Calculated properties

r²SCAN+rVV10 predicts that Tl2BaPbSe4 in #23 has a D_calc of 7.70 g/cc, an E_compound − E_competing phases of 38 meV atom⁻¹ and a cohesive energy of the solid of 3.52 eV atom⁻¹.
PBE predicts that Li2NiMn3O8 in #166 has a calculated energy band gap of 0.0 eV.
r²SCAN+U predicts that K4GaCr2F12 in #109 has a magnetic moment per atom of 0.0 μB per atom.
r²SCAN+D4 predicts that Hg7O6Cl2 in #2 has a D_calc of 9.08 g/cc.
r2SCAN predicts that TlAgF4 in #140 has a mean atomic volume of 14 Å^3/atom.
r²SCAN+rVV10 predicts that CsVCl2F in #63 has a D_calc of 3.70 g/cc and a cohesive energy of the solid of 4.25 eV atom⁻¹.
r2SCAN predicts that YbMgIn in #189 has a ΔE_f of -0.4 eV atom⁻¹.
r²SCAN+rVV10 gives TlAgTe in #194 a magnetic moment per atom of 0.0 μB per atom.
r2SCAN predicts that La4N2S3 in #58 has a mean atomic volume of 24 Å^3/atom.
Experimentally, Pb4Cu(SO4)2(OH)6 (P-1) has a density of 6.044 g/cm³ (chenite, X-ray density). r²SCAN+rVV10 gives chenite Pb4Cu(SO4)2(OH)6 a D_calc of 6.13 g/cc, an E_compound − E_competing phases of -8 meV atom⁻¹ and a cohesive energy of the solid of 4.19 eV atom⁻¹.
r²SCAN+D4 predicts that YMoN2I2 in P21/m has a mean atomic volume of 25 Å^3/atom.
r²SCAN+rVV10 gives Sr4Bi2O in #107 a mean atomic volume of 31 Å^3/atom.